{"formula": "(101) surface of α-cristobalite SiO2 with 4.9 Q³ silanols/nm²", "case": "band of the bend of OH bonded to Si (mixed with the Si-O stretch of OH bonded to Si; motion of the slab's own bonds; the higher in wavenumber of 2 such; 2 modes per cell) at the reacting site before the step O-SiMe3* + MoO2Cl2 → O-MoO2Cl* + SiMe3Cl (earlier: SiMe3(NMe2) binds at O-H and loses NMe2 as HNMe2), 1.6 nm² surface cell", "xc": "r²SCAN+rVV10", "remark": "not checked against measurements", "out-of-plane IR intensity per cell [km/mol]": 0.5}